Simulation summary

formula & symmetry & case & theory & remark & result \\
\hline
MgAu2O4 & I41/a & electrons & HSE06+SOC & - & Seebeck coefficient at 300 K (doping 1e+18 per cm³) -657 μV/K; Seebeck coefficient at 300 K (doping 1e+19 per cm³) -459 μV/K; Seebeck coefficient at 300 K (doping 1e+20 per cm³) -267 μV/K; Seebeck coefficient at 300 K (doping 1e+21 per cm³) -111 μV/K \\
Sn$_2$ZnCdAs$_4$ & I-4, no. 82 & mobile electrons & r2SCAN+SOC & The undoped crystal's own electrons and holes change the coefficient by 10 μV/K or more up to 10¹⁸ per cm³ at 600 K and up to 10¹⁸ at 900 K, and the second set's often at heavier doping and lower temperature too. Those values hang on the gap, and on giving electrons and holes the same relaxation time. r2SCAN usually makes a gap too narrow. HSE06 gives these bands a gap of 0.45 eV & Seebeck coefficient at 300 K (doping 1e+18 per cm³) -68 μV/K; Seebeck coefficient at 300 K (doping 1e+19 per cm³) -35 μV/K \\
Ba2CuO2F & R-3m & holes & HSE06+SOC & The holes are so heavy that they may hop rather than move in bands, which the calculation assumes & Seebeck coefficient at 300 K (doping 1e+18 per cm³) 839 μV/K; Seebeck coefficient at 300 K (doping 1e+19 per cm³) 641 μV/K; Seebeck coefficient at 300 K (doping 1e+20 per cm³) 442 μV/K; Seebeck coefficient at 300 K (doping 1e+21 per cm³) 243 μV/K \\
Ba$_2$GeS$_4$ & P2$_1$/m, no. 11 & mobile electrons & HSE06+SOC & - & Seebeck coefficient at 300 K (doping 1e+18 per cm³) -538 μV/K; Seebeck coefficient at 300 K (doping 1e+19 per cm³) -342 μV/K; Seebeck coefficient at 300 K (doping 1e+20 per cm³) -159 μV/K; Seebeck coefficient at 300 K (doping 1e+21 per cm³) -32 μV/K \\
RbBS$_2$ & R-3c, no. 167 & mobile electrons & r2SCAN+SOC & - & Seebeck coefficient at 300 K (doping 1e+18 per cm³) -707 μV/K; Seebeck coefficient at 300 K (doping 1e+19 per cm³) -509 μV/K; Seebeck coefficient at 300 K (doping 1e+20 per cm³) -310 μV/K; Seebeck coefficient at 300 K (doping 1e+21 per cm³) -111 μV/K \\
S & P3$_2$21, no. 154 & holes & r2SCAN+SOC & - & Seebeck coefficient at 300 K (doping 1e+18 per cm³) 610 μV/K; Seebeck coefficient at 300 K (doping 1e+19 per cm³) 414 μV/K; Seebeck coefficient at 300 K (doping 1e+20 per cm³) 233 μV/K; Seebeck coefficient at 300 K (doping 1e+21 per cm³) 98 μV/K \\
CdHgSe$_2$ & Cm, no. 8 & mobile electrons & HSE06+SOC & - & Seebeck coefficient at 300 K (doping 1e+18 per cm³) -146 μV/K; Seebeck coefficient at 300 K (doping 1e+19 per cm³) -47 μV/K \\
HgZnS2 & I-42d & electrons & HSE06+SOC & - & Seebeck coefficient at 300 K (doping 1e+18 per cm³) -250 μV/K; Seebeck coefficient at 300 K (doping 1e+19 per cm³) -92 μV/K; Seebeck coefficient at 300 K (doping 1e+20 per cm³) -25 μV/K \\